Simulation summary

Crystal & Case & Functional & Remark & Highest optical phonon frequency at Γ [1/cm] \\
\hline
wurtzite aluminium phosphide & at 6 GPa & r2SCAN & without LO-TO splitting & 471 \\